CrNbS4, sheet by HSE03 (remark: not the ground state) => net magnetization 0.47 μ_B/atom
Ni₂CoMn [Pmmm, orthorhombic] by GGA-PBE => net magnetization 1.54 μ_B/atom
ZrNbMn [Imma] by GGA-PBE => net magnetization 0.09 μ_B/atom
FeCo₃ [C2/m, monoclinic], -1.2% biaxial strain in the (001) plane by GGA-PBEsol => net magnetization 1.79 μ_B/atom
Au₃Ni₅ [I4/mmm, tetragonal], -3% biaxial strain in the (110) plane, other dimensions held by GGA-PBE => net magnetization 0.25 μ_B/atom
Co₅CrMg₂B₂ [P4/mbm, tetragonal] by GGA-PBE => net magnetization 0.12 μ_B/atom
V₅K₂O₁₃ [I4mm, tetragonal] by PBE+U => net magnetization 0.05 μ_B/atom
TiBrCl [P4/nmm] by HSE06 hybrid DFT => net magnetization 0.67 μ_B/atom